First-principles data

At the r2SCAN level, lithium niobium oxide (LiNbO₃) [R3c] (LiNbO₃-type phase, compressed in the [21̄1̄0] direction under uniaxial stress conditions) shows a true compressive stress at 0.8% compression of 1.39 GPa, a true compressive stress at 2% compression of 3.63 GPa, a true compressive stress at 4% compression of 7.41 GPa, a true compressive stress at 6% compression of 11.2 GPa, a true compressive stress at 8% compression of 14.7 GPa and a true compressive stress at 10% compression of 17.8 GPa.
According to r2SCAN, Si [Fd3̄m] (compressive loading in the [111] direction, uniaxial stress state) has a true compressive stress at 0.8% compression of 1.55 GPa, a true compressive stress at 2% compression of 3.93 GPa, a true compressive stress at 4% compression of 7.97 GPa, a true compressive stress at 6% compression of 12.1 GPa, a true compressive stress at 8% compression of 16.0 GPa and a true compressive stress at 10% compression of 19.6 GPa.
At the PBEsol level, HfO2 [P21/c] (baddeleyite structure, axes a < b < c, β = 100°, in compression along [010], other stresses relaxed) (remark: past the first instability in r2SCAN) shows a true compressive stress at 10% compression of 27.2 GPa, a true compressive stress at 10.7% compression of 28.8 GPa, a true compressive stress at 11% compression of 29.0 GPa and a true compressive stress at 11.2% compression of 28.4 GPa.
According to r2SCAN, NiAl intermetallic [Pm3̄m] (compressive loading in the [111] direction, uniaxial stress state) (remark: past the first instability in r2SCAN) has a true compressive stress at 12% compression of 68.2 GPa, a true compressive stress at 14% compression of 87.4 GPa, a true compressive stress at 16% compression of 109.4 GPa, a true compressive stress at 18% compression of 134.4 GPa, a true compressive stress at 20% compression of 163.2 GPa and a true compressive stress at 22% compression of 196.5 GPa.
According to PBEsol, Al [Fm3̄m] (compressive loading in the [111] direction, uniaxial stress state) has a true compressive stress at 12% compression of 13.8 GPa.
According to RPBE, CoSi2 [Fm-3m] (fluorite-type structure, in compression along [100], other stresses relaxed) (remark: past the first instability in r2SCAN) has a true compressive stress at 26% compression of 133.8 GPa, a true compressive stress at 28% compression of 156.4 GPa and a true compressive stress at 30% compression of 182.5 GPa.
According to RPBE, molybdenum silicide (MoSi₂) [I4/mmm] (C11b structure, uniaxial compression along [001], all other stress components relaxed) has a true compressive stress at 0.8% compression of 3.74 GPa, a true compressive stress at 2% compression of 9.84 GPa, a true compressive stress at 4% compression of 21.4 GPa, a true compressive stress at 6% compression of 34.8 GPa, a true compressive stress at 8% compression of 50.2 GPa and a true compressive stress at 10% compression of 66.9 GPa.
At the r2SCAN level, N4 Si3 [P6₃/m] (beta-Si₃N₄ structure type, [0001] compression test, cell otherwise relaxed) shows a true compressive stress at 0.8% compression of 4.34 GPa, a true compressive stress at 2% compression of 11.2 GPa, a true compressive stress at 4% compression of 23.7 GPa, a true compressive stress at 6% compression of 37.3 GPa, a true compressive stress at 8% compression of 52.6 GPa and a true compressive stress at 10% compression of 69.3 GPa.
At the PBEsol level, titanium nitride (TiN) [Fm3̄m] (compressive loading in the [100] direction, uniaxial stress state) shows a true compressive stress at 12% compression of 142.3 GPa.
According to PBEsol, Cu [Fm3̄m] (compressive loading in the [100] direction, uniaxial stress state) has a true compressive stress at 0.8% compression of 0.68 GPa, a true compressive stress at 2% compression of 1.57 GPa, a true compressive stress at 4% compression of 2.77 GPa, a true compressive stress at 6% compression of 3.57 GPa, a true compressive stress at 8% compression of 3.90 GPa and a true compressive stress at 8.6% compression of 3.93 GPa.
At the PBEsol level, lithium tantalum oxide (LiTaO₃) [R3c] (LiNbO₃-type phase, compressed in the [101̄0] direction under uniaxial stress conditions) (remark: past the first instability in r2SCAN) shows a true compressive stress at 18% compression of 45.1 GPa, a true compressive stress at 20% compression of 48.9 GPa and a true compressive stress at 21% compression of 48.9 GPa.
According to RPBE, Ge [Fd-3m] (in compression along [100], other stresses relaxed) has a true compressive stress at 0.8% compression of 0.62 GPa, a true compressive stress at 2% compression of 1.60 GPa, a true compressive stress at 4% compression of 3.14 GPa, a true compressive stress at 6% compression of 4.57 GPa, a true compressive stress at 8% compression of 5.84 GPa and a true compressive stress at 10% compression of 6.81 GPa.
According to PBEsol, tungsten silicide (WSi₂) [I4/mmm] (C11b structure, uniaxial compression along [001], all other stress components relaxed) has a true compressive stress at 12% compression of 102.1 GPa, a true compressive stress at 14% compression of 123.9 GPa and a true compressive stress at 16% compression of 142.5 GPa.
According to PBEsol, O2 Si1 [P3₁21] (low-quartz structure, compression ∥ [0001], zero lateral and shear stresses) has a true compressive stress at 12% compression of 11.6 GPa.
According to PBEsol, RuAl intermetallic [Pm3̄m] (compressive loading in the [111] direction, uniaxial stress state) (remark: past the first instability in r2SCAN) has a true compressive stress at 24% compression of 237.7 GPa, a true compressive stress at 26% compression of 285.3 GPa, a true compressive stress at 28% compression of 343.8 GPa and a true compressive stress at 30% compression of 415.1 GPa.
At the RPBE level, W [Im3̄m] (compressive loading in the [111] direction, uniaxial stress state) shows a true compressive stress at 12% compression of 81.0 GPa, a true compressive stress at 14% compression of 104.4 GPa and a true compressive stress at 16% compression of 130.9 GPa.
At the PBEsol level, TaN [P-6m2] (WC-type structure, in compression along [10-10], other stresses relaxed) shows a true compressive stress at 12% compression of 83.5 GPa, a true compressive stress at 14% compression of 96.3 GPa, a true compressive stress at 16% compression of 102.9 GPa, a true compressive stress at 16.6% compression of 103.3 GPa, a true compressive stress at 17% compression of 103.0 GPa and a true compressive stress at 17.5% compression of 102.3 GPa.
At the PBEsol level, Ir [Fm3̄m] (compressive loading in the [111] direction, uniaxial stress state) (remark: past the first instability in r2SCAN) shows a true compressive stress at 10% compression of 84.4 GPa, a true compressive stress at 12% compression of 98.9 GPa, a true compressive stress at 14% compression of 106.9 GPa, a true compressive stress at 14.6% compression of 107.5 GPa, a true compressive stress at 16% compression of 105.6 GPa and a true compressive stress at 18% compression of 52.2 GPa.
According to PBEsol, Ru [P6₃/mmc] (compressive loading in the [101̄0] direction, uniaxial stress state) has a true compressive stress at 0.8% compression of 4.34 GPa, a true compressive stress at 2% compression of 11.3 GPa, a true compressive stress at 4% compression of 23.9 GPa, a true compressive stress at 6% compression of 37.5 GPa, a true compressive stress at 8% compression of 51.4 GPa and a true compressive stress at 10% compression of 63.4 GPa.
According to RPBE, Al2O3 [R-3c] (corundum-type structure, in compression along [0001], other stresses relaxed) has a true compressive stress at 0.8% compression of 3.22 GPa, a true compressive stress at 2% compression of 8.14 GPa, a true compressive stress at 4% compression of 16.4 GPa, a true compressive stress at 6% compression of 24.9 GPa, a true compressive stress at 8% compression of 33.2 GPa and a true compressive stress at 10% compression of 41.8 GPa.
At the PBEsol level, Ta [Im3̄m] (compressive loading in the [110] direction, uniaxial stress state) shows a true compressive stress at 11.2% compression of 14.3 GPa, a true compressive stress at 12% compression of 14.2 GPa, a true compressive stress at 12.5% compression of 13.8 GPa, a true compressive stress at 13% compression of 13.3 GPa and a true compressive stress at 14% compression of 11.2 GPa.
At the RPBE level, gallium arsenide (GaAs) [F4̄3m] (compressive loading in the [100] direction, uniaxial stress state) shows a true compressive stress at 12% compression of 6.82 GPa, a true compressive stress at 14% compression of 7.44 GPa, a true compressive stress at 16% compression of 7.88 GPa, a true compressive stress at 18% compression of 8.08 GPa, a true compressive stress at 20% compression of 8.10 GPa and a true compressive stress at 22% compression of 7.92 GPa.